Computed values

1. O6 Sc1 Sr2 Ta1 (space group P4/mmm, no. 123): DFT (LDA) average volume per atom 12.9 Å^3/atom
2. Nb2 O5 (space group Pmmn, no. 59): HSE06+D3(BJ) calculated bandgap 3.81 eV; vs measured: Nb2 O5 (phase not stated): band gap = 3.4 eV (approximate)
3. Br1 I2 Li2 Na1 (space group I4/mmm, no. 139), at 1 GPa: AM05 total (electronic + ionic) dielectric constant 14.3
4. Hf1 N4 Nb1 Zr2 (space group Pmm2, no. 25): DFT (LDA) DOS within ~0.2 eV of EF 0.349 states/eV per atom
5. Ga1 Mg2 Ti1 (space group P4/mmm, no. 123): DFT-PBEsol DOS within ~0.2 eV of EF 0.585 states/eV per atom, average vF 3.581 10⁵ m/s, G_VRH 49.78 GPa, Young's modulus E in the Hill approximation 122.0 GPa, elastic stiffness constant C11 113.2 GPa, elastic stiffness constant C12 72.07 GPa
6. Cu2 Hg1 S1 Se1 Si1 Te2 (space group Cm, no. 8), +1.2% shear strain between [001] and [010]: SOGGA minimum optical phonon frequency ω_min at the Γ point (imaginary modes negative) 20.47 cm-1
7. Ca1 Ga2 O4 (space group Fd-3m, no. 227): DFT (LDA) (remark: without LO-TO splitting) maximum zone-center phonon frequency (no LO-TO splitting) 706 cm-1
8. Co5 Ge1 (space group Amm2, no. 38): DFT-PBEsol (remark: doubtful: it relaxed to a cell whose proportions differ from the given one's by over 8%) DOS within ~0.4 eV of EF 1.206 states/eV per atom, spin polarisation near the Fermi level -51.98 %, highest zone-center phonon frequency of the computed cell 310.8 cm-1, maximum spin magnetic moment on a single atom 1.368 μ_B
9. C1 Hf6 N1 O1 (space group P312, no. 149), -3% uniaxial strain along [1-100]: PET-OMAD-S (machine-learned potential) (remark: without LO-TO splitting) maximum zone-center phonon frequency (no LO-TO splitting) 616 cm-1
10. ordered AgGa0.5In0.5O2 (space group P-3m1, no. 164): DFT (LDA) (remark: doubtful: it includes the strain energy of another functional's geometry) formation energy -1.35 eV per atom
11. Ir1 Ru1 Se6 Sr1 (space group P312, no. 149): DFT-HSE06 average volume per atom 22.6 Å^3/atom
12. Al1 Lu2 O6 Y1 (space group R-3, no. 148): DFT-HSE06 calculated lowest direct bandgap 5.660 eV
13. Co1 Mo1 W2 (space group Ama2, no. 40): DFT (LDA) net magnetic moment μ 0.14 μ_B/atom
14. Ag1 Ba1 Si1 (space group P6_3/mmc, no. 194): DFT-HSE06 formation energy -0.27 eV per atom
15. Ag1 Ba2 Cu1 S4 (space group P4/mmm, no. 123): DFT-r2SCAN DOS within ~0.2 eV of EF 0.336 states/eV per atom
16. Ga1 H1 I1 (space group Immm, no. 71): TASK effective mass of electrons 0.32 m_e
17. cubic RbMgCl3, +1% biaxial strain in the (110) plane: r2SCAN+D4 minimum optical phonon frequency ω_min at the Γ point (imaginary modes negative) 69.95 cm-1, relative permittivity εr (electronic contribution, averaged over directions) 2.705, orientationally averaged refractive index in the long-wavelength limit 1.645
18. Li2 O1 (space group Fm-3m, no. 225), +1.6% biaxial strain in the (110) plane: r2SCAN-L strain energy 2.841 meV per atom
19. Cd3Zn3Te5Se (space group Cm): r2SCAN+rVV10 (remark: without LO-TO splitting) maximum zone-center phonon frequency (no LO-TO splitting) 197 cm-1
20. Ca2 La1 Nb1 O6 (space group R3, no. 146), +1% biaxial strain in the (0001) plane: HSE06+BSE (remark: doubtful) binding energy of the lowest Q = 0 exciton 1.145 eV, lowest dipole-allowed exciton energy 4.667 eV, refractive index at 589 nm including excitonic effects 2.142
21. Ba5 In1 (space group P4/mmm, no. 123): DFT-r2SCAN average volume per atom 57.4 Å^3/atom
22. Mg2Cd3S3Se2 (space group R3m), +3% biaxial strain in the (0001) plane: OFR2 average volume per atom 26.0 Å^3/atom
23. Cr3Si-type V3Au: DFT-r2SCAN (remark: without LO-TO splitting) maximum zone-center phonon frequency (no LO-TO splitting) 241 cm-1
24. ordered In0.25Al0.5Ga0.25As0.5Sb0.5 (space group Pm, no. 6): DFT-HSE06 calculated bandgap 0.70 eV